First-principles data

1. monoclinic HfO2 (P21/c), Lu on Hf's site next to Zr on Hf's site, charge 0, spin 1/2, about C1 symmetry, nucleus: Lu with 7 O at 2.14 to 2.33 Å, part of the defect, 2.25 Å from the atom with the most spin: HSE06 spin-up minus spin-down electron count in the atom's Voronoi cell -0.002 electrons, local s-channel spin population (PAW-sphere projection) -0.001 electrons, Np↑ − Np↓ in the atom's PAW sphere -0.001 electrons, Nd↑ − Nd↓ in the atom's PAW sphere -0.006 electrons, Nf↑ − Nf↓ in the atom's PAW sphere 0.004 electrons